Computed values

The (010) surface of Cs2NH5 in Cm (6.6 Å film) was studied in sX-LDA, where its theoretical lowest direct band-gap energy E_dir equals 2.949 eV.
LiCl in P63/mmc was studied in rMGGAC, where its theoretical lowest direct band-gap energy E_dir equals 8.214 eV. Experiment gives LiCl (rock salt, Fm-3m) a band gap of 9.4 eV (mostly low-temperature values).
Within GGA-PBEsol, Lu2O2Se (lutetium oxyselenide) in #194 is found to have a theoretical lowest direct band-gap energy E_dir of 1.924 eV.
The (100) surface of GaAl4PAs4 in Imm2 (8.0 Å film) was studied in DFT-LDA, where its theoretical lowest direct band-gap energy E_dir equals 1.237 eV.